Ge(100)-2×1 surface saturated with H–Ge–Ge–OH dimers, all oriented the same way within a row, Xe atom (no bond to the surface) of reacted XeF2 (split into Xe (with no bond to the surface) and 2 × F (on Ge)), θ = 0.78 nm⁻²
functional: r2SCAN on r2SCAN+rVV10 geometries
remark: other products may be lower
Bader charge of Xe (ground state): 0.01 e
Bader charge of Xe (with the core hole, counting its charge): 0.96 e
adsorbate's gain of Bader electrons with the core hole (which overstates the charge transfer): 0.07

an N vacancy with added 2 F near the interface of Al2O3 on Al0.25Ga0.75N(0001), 1.5 Å into the Al0.25Ga0.75N from interface 1, the Ga face, (0001), of Al0.25Ga0.75N against Al2O3
functional: HSE
remark: one site in one model; this method missed its lab check
isotropic Ga-69 hyperfine coupling of the atom with the most spin (charge state 0): 3255.0 MHz

O2 adsorbed on bare tetragonal SrTiO3(001), SrO-ended, coverage 0.83 per nm², intact
functional: r2SCAN+rVV10
remark: the real surface's reconstruction is left out
shortest bond from adsorbate O to surface Sr: 2.89 Å
largest change in O-O bond length on adsorption: 0.017 Å

amorphous In-Zn-O with In:Zn = 1:5, Zn atom (bonded to 4 O; 3.58 Å from the defect) at an O vacancy holding one H (charge -1; as H on metal; the missing O was bonded to 2 In and 1 Zn; nearest metals In at 1.7 Å, Zn at 1.8 Å, In at 2.6 Å, Zn at 2.8 Å and In at 3.0 Å)
functional: LAK on r2SCAN geometries
remark: such values missed their lab check; a learned potential made the glass; it may ionize in a larger cell; metals trap two of the electrons, and in HSE06 such forms are almost never as stable as charge +1
quadrupole coupling C_Q of ⁶⁷Zn: 9.0 MHz

amorphous In-Zn oxide (In:Zn = 1:2), In atom (bonded to 5 O; 3.94 Å from the defect) at an O vacancy (charge +2; the missing O was bonded to 2 In and 2 Zn; nearest metals Zn at 2.1 Å, Zn at 2.3 Å, In at 2.4 Å, In at 2.4 Å and Zn at 2.8 Å)
functional: r²SCAN
remark: such values missed their lab check, which had only other elements; a learned potential made the glass; includes a lasting rearrangement of the glass
quadrupole coupling C_Q of ¹¹⁵In: 164 MHz
field-gradient asymmetry η: 0.68

HfC (Fm-3m, No. 225), germanium diffusion by exchange with a vacancy, substitutional on the Hf site, paired with V_Hf
functional: r²SCAN
remark: this method missed its lab check
activation energy of diffusion at a fixed vacancy concentration: 3.02 eV

(111)-oriented Si slab with one Si-H bond per top atom, to which 1.7 HF per nm² is then added, recoil ejection of F from the surface, F bonded to 1 surface Si atom and 0.10 Å lower than the highest atom, initial velocity along the outward normal, 1.15 nm² supercell, T = 0 K
functional: r2SCAN molecular dynamics
remark: this method missed its lab check on differences between elements' cohesive energies; may be off, as the trajectory didn't conserve energy well
threshold recoil energy (at which the F leaves as F2(SiH)): 4.26 eV

(101) surface of α-cristobalite SiO2 with a single-silanol density of 4.9 nm⁻², C atom (in C4H10AlO3; bonded to 3 H and C) of the adsorbed product of the step O-AlEt2* + O3 → O-AlEt(CH2CH2-OOOH)* (earlier: AlEt3 monomer binds at O-H and loses Et as C2H6), θ = 0.61 nm⁻²
functional: r2SCAN ΔSCF on r2SCAN+rVV10 geometries
remark: its lab check passed, but had no case like this; the product may have lower forms
core-level C 1s binding energy (from the vacuum level of the adsorbate-free surface, calibrated to one measured line): 290.04 eV

the reaction Hf(HN(CH3)2)(N(CH3)2)(NH2)* → Hf(N(CH3)2)(NH2)* + HN(CH3)2* on Hf/N-terminated HfN(100)
functional: harmonic transition-state theory on RPBE//rev-vdW-DF2
remark: the barrier may be too low, as DFT didn't follow the whole path
log10 of the forward rate constant in s⁻¹ (200 °C): 7.8
log10 of the forward rate constant in s⁻¹ (300 °C): 8.7
log10 of the forward rate constant in s⁻¹ (400 °C): 9.4
log10 of the backward rate constant in s⁻¹ (300 °C, per site at unit coverages): 9.8

the reaction SiH3CH3* → CH3* + SiH3* on Si-terminated tetragonal MoSi2(112) precovered with 5.6 I per nm², 1.24 nm² cell
functional: r2SCAN+rVV10//rev-vdW-DF2
remark: the same calculation in rev-vdW-DF2 missed its lab check on clean surfaces' barriers; the barrier may be far too high, as the path may not begin at the reactant's lowest pose; the surface itself rearranges; the layer rearranges into a higher form than its reference, and a lower one may exist; the search may have missed a lower arrangement of the layer; the clean surface was searched harder than the layer; it binds differently on the clean surface
energy of the transition state less that on the clean surface, both relative to the gas: 1.02 eV

amorphous InGaZnO4 of low density (5.24 g/cm³), O atom (neighbours Zn at 1.98 Å (which has 4 O), In at 2.15 Å (4 O), In at 2.20 Å (5 O), In at 2.42 Å (6 O)), defect-free, quenched sample 5, rearranged to a lower form, 1 eV broadening, energy scale calibrated to ZnO's measured peak
functional: r2SCAN with a full core hole
remark: not checked against measurements; a learned potential made the glass
peak cross-section of the O K-edge absorption (1st of 3 peaks): 0.95 Mb
peak cross-section of the O K-edge absorption (2nd of 3 peaks): 1.03 Mb
peak cross-section of the O K-edge absorption (3rd of 3 peaks): 0.42 Mb

zinc-blende ZnSe, lithium replacing zinc neighboring lithium replacing zinc, charge 0, Cs symmetry, local vibrational mode: the 3rd highest of 4
functional: HSE06 at r2SCAN's lattice
harmonic wavenumber (64-site cell, one k-point): 426 cm-1

w-AlN, nitrogen self-interstitial neighboring zirconium replacing aluminum, q = +1, point group C1, approximately Cs
functional: r²SCAN
remark: the structure changed as it relaxed
bond length N-N (at the defect): 1.351 Å
net spin moment: 1 μB

bare CoSi2(111), ending in a Si-Co-Si trilayer, ordered monolayer of the amine C6H7N (R-NH2 → RNH2*, R = phenyl), molecular coverage 3.28 nm⁻², 2 per periodic cell
functional: optB88-vdW on rev-vdW-DF2 geometries
remark: not checked against measurements; not every molecule is bonded to the surface
reaction energy per molecule (from the uncoated surface and the gas, negative if favourable): -1.09 eV

missing As atom near the Al2O3/In0.5Ga0.5As(001) interface, As-terminated on the In0.5Ga0.5As side, interface 1, upper (001) surface of In0.5Ga0.5As, As-terminated, adjoining Al2O3: site 6.8 Å within In0.5Ga0.5As, bonded to 2 Ga + 2 In
functional: HISS
remark: one site in one model; the defect moves or rebonds away from this site; includes a wider rearrangement of the stack; not converged with the cell's size; the same calculation in HSE06 missed its lab check
effective correlation energy U (charge -2): -0.43 eV

amorphous HfO2/amorphous InGaZn4O7 heterostructure, O atom (bonded to 3 Zn at 1.97 to 2.00 Å and 1 In at 2.27 Å; 4.6 Å from the defect's centre; 3.3 Å into the amorphous InGaZn4O7 from the interface) at an O vacancy with added N (charge +1; 0.2 Å into the amorphous HfO2 from the interface) in a stack
functional: r2SCAN ΔSCF on HSE06 geometries
remark: atoms' shifts narrowly missed their lab check; one small model of the interface
core-level O 1s binding-energy shift (relative to the same atom without the defect): 0.09 eV

CH2CH(CH2)NC(CH2)NC(CH2)CH2* → CH2C(CH2)NC(CH2)N* + CH2CHCH2* step on the Ni/Si-terminated NiSi(010) slab (bulk axes ordered b < a < c)
functional: rev-vdW-DF2
remark: not checked against measurements; the surface itself rearranges
reaction energy (each species adsorbed separately): 0.18 eV

(0001)-oriented Co coated with Co by thermal ALD (CoCp(CO)2, then O3), doses: 10 Pa for 2 s then 100 Pa for 10 s, with 5 s purges
functional: a mean-field microkinetic model on optB88-vdW//rev-vdW-DF2 (worse than guessing on published processes)
remark: this model missed its lab check; the growth of metal is probably false, as such processes give oxides; the model has no sink for the precursor's carbon, so any that stays limits growth; no sign that the precursor is stable
highest temperature of the ALD window (scanned from 50 to 400 °C): 400 °C

the reaction IrCp(CO)2* → Ir(CO)2* + (Cp)* on Ir(111) precovered with 1.2 (Cp) per nm², 1.61 nm² cell
functional: optB88-vdW//rev-vdW-DF2
remark: the same calculation in rev-vdW-DF2 missed its lab check on clean surfaces' barriers; an adsorbate's ring lies on the surface, and has nearly left its metal
activation barrier from the adsorbed reactant: 0.52 eV

N adatom on Ru(0001) precovered with 9.8 O atoms per nm², periodic surface cell of 1.02 square nanometres
functional: r2SCAN+rVV10//rev-vdW-DF2
remark: the same calculation in rev-vdW-DF2 missed its lab check on clean surfaces
formation energy (against NH3(g) and H2(g)): 0.98 eV
change in adsorption energy from the clean surface (positive if weaker): 1.36 eV

Cl interstitial in amorphous In-Zn-O (In:Zn = 2:1), Fermi level at the conduction band edge, relative to ½Cl2
functional: HSE
remark: a learned potential made the glass; not checked against measurements
standard deviation over sites of the formation energy (charge -1): 0.26 eV

P-4m2 phase of InAlP2 in which zinc substitutes for 12.5% of the aluminum atoms (1.4×10²¹ dopants per cm³), ordered alloy phase, periodic dopants in the neutral charge state, undoped r2SCAN lattice vectors, spin-orbit effects omitted
functional: LAK on r2SCAN geometries
remark: not checked against measurements
shift of the valence band edge on doping (aligned at the host's cores): 0.139 eV
spectral weight kept by the valence band edge: 95 %
share of the valence band edge on Zn: 2.8 %
shift of the conduction band edge on doping (aligned at the host's cores): 0.124 eV
spectral weight kept by the conduction band edge: 98 %
share of the conduction band edge on Zn: 1.7 %

β-Si3N4, nitrogen monovacancy neighboring hafnium replacing silicon, charge 0, spin 1/2, on the N site with 3 Si at a mean 1.73 Å, about Cs symmetry, nucleus: Hf with 4 N at 2.01 to 2.74 Å, part of the defect and with the most spin
functional: HSE
remark: hardly checked against measurements for such a metal; the orbital term is left out, and may be large; the isotropic part lacks core polarization
principal ¹⁷⁷Hf hyperfine value (smallest in size): -9.22 MHz
principal ¹⁷⁷Hf hyperfine value (middle in size): 20.3 MHz
principal ¹⁷⁷Hf hyperfine value (largest in size): -26.4 MHz

freestanding anatase-phase (I41/amd) TiO2 nanosheet with (101) faces and 6 cation layers, 2×1 supercell, non-passivated, 1 Ba_Ti and 1 V_O in each 39 Å² cell, dopants placed in the outermost cation layer
functional: one-shot HSE06 on r2SCAN+rVV10 orbitals and geometries
remark: the same calculation in r2SCAN+rVV10 missed its lab check
segregation energy from the film's middle (negative if favorable): -1.680 eV per Ba

amorphous In-Ga oxide (In:Ga = 2:1), Ga atom (neighbours O at 1.87, 1.89, 1.90 and 1.93 Å; H at 1.86 Å; nearest metal In at 3.12 Å; 1.86 Å from the defect) at an O vacancy holding one H (charge -1; as H on metal; the missing O was bonded to 2 In and 1 Ga; nearest metals Ga at 1.9 Å, In at 2.1 Å, In at 2.3 Å, In at 3.2 Å and Ga at 3.3 Å)
functional: r²SCAN
remark: such values missed their lab check; a learned potential made the glass; metals trap two of the electrons, and in HSE06 such forms are almost never as stable as charge +1; the sign means little, as η is near 1
quadrupole coupling C_Q of ⁷¹Ga: 9.6 MHz
field-gradient asymmetry η: 0.97

BN (F-43m, No. 216), interstitial platinum atom
functional: DD-RSH-CAM
remark: a lower state may be missing; the guest may have taken a host atom's site; not converged with the cell's size; spin-orbit coupling matters here, and is left out; less sure for a partly filled d or f shell; this method missed its lab check
transition level above valence band (+2/+1): 2.27 eV
transition level below conduction band (+2/+1): 4.27 eV
transition level above valence band (+1/0): 3.14 eV
transition level below conduction band (+1/0): 3.40 eV
transition level above valence band (0/-1): 4.11 eV
transition level below conduction band (0/-1): 2.43 eV

4H-SiC (P63mc), Mg on Si's site next to P on C's site, 4H polytype, charge +1, spin 1, on the quasi-cubic site of C and the quasi-cubic site of Si, about Cs symmetry, nucleus: C with 3 Si at 1.85 to 1.89 Å and 1 Mg at 2.11 Å, with the most spin, mean of 2 alike
functional: PBEsol on HSE06 geometries
isotropic ¹³C hyperfine coupling a: 15.7 MHz
axial ¹³C hyperfine coupling b (A∥ = a + 2b): 17.9 MHz
net spin on the atom (in its Voronoi cell): 0.400 electrons

amorphous In-Ga-O with In:Ga = 1:5, Ga atom (bonded to 5 O; 3.63 Å from the defect) at an O vacancy holding two H (charge 0; as two H on metals; the missing O was bonded to 3 Ga; nearest metals Ga at 1.9 Å, Ga at 2.0 Å, Ga at 2.1 Å, Ga at 3.7 Å and Ga at 3.9 Å)
functional: LAK on r2SCAN geometries
remark: such values missed their lab check; a learned potential made the glass
quadrupole coupling C_Q of ⁷¹Ga: 12.4 MHz

HCO(ads) → CO(ads) + H(ads) on RuAl(110) with mixed Al/Ru termination
functional: harmonic transition-state theory on rev-vdW-DF2
remark: this method missed its lab check on barriers
log10 of the forward rate constant in s⁻¹ (200 °C): 8.9
log10 of the forward rate constant in s⁻¹ (300 °C): 9.7
log10 of the forward rate constant in s⁻¹ (400 °C): 10.3
log10 of the backward rate constant in s⁻¹ (300 °C, per site at unit coverages): 0.0

SiH2Cl2 on the hydrogen-terminated diamond (111) surface (one H per top-layer C atom), 1.14 intact molecules per nm²
functional: RPBE-D3//r2SCAN+rVV10
remark: not checked against measurements
adsorption energy (negative if bound): -0.28 eV

reaction Cu(hfac)(vtms)* → Cu(CF3C(O)CC(CF3)O)(vtms)* + H* on Al-terminated θ-CuAl2(001) precovered with 5.5 C2H5 per nm², 1.83 nm² cell, hfac: hexafluoroacetylacetonate, vtms: vinyltrimethylsilane, SiC5H12
functional: r2SCAN+rVV10//rev-vdW-DF2
remark: the same calculation in rev-vdW-DF2 missed its lab check on clean surfaces' barriers; the surface itself rearranges; the layer rearranges into a higher form than its reference, and a lower one may exist; it binds differently on the clean surface
energy of the transition state less that on the clean surface, both relative to the gas: 3.72 eV

β-Ga2O3 (C2/m, No. 12), lithium replacing gallium neighboring indium replacing gallium, charge -1, spin 1/2, on the Ga site with 4 O at a mean 1.84 Å and the Ga site with 6 O at a mean 2.00 Å, about C1 symmetry, nucleus: O with 3 Ga at 1.85 to 1.95 Å, 2.76 Å from the atom with the most spin
functional: HSE
principal ¹⁷O hyperfine value (smallest in size): 0.66 MHz
principal ¹⁷O hyperfine value (middle in size): 0.76 MHz
principal ¹⁷O hyperfine value (largest in size): -10.3 MHz
core-polarization part of the isotropic ¹⁷O hyperfine coupling: 2.70 MHz